First-principles data

Within r²SCAN ΔSCF on r²SCAN+rVV10 geometries, a surface N atom (bonded to 3 Ga, and to Cl of the adsorbate; level with the adsorbate-free surface's top heavy atom) beside reacted Cl2 (split into Cl (on N) and Cl (on Ga)) on bare GaN(10-10) (coverage 1.01 per nm²) (remark: its lab check passed, but had no case like this; other products may be lower) is found to have a ΔBE_initial(N 1s) vs. substrate peak of 1.49 eV.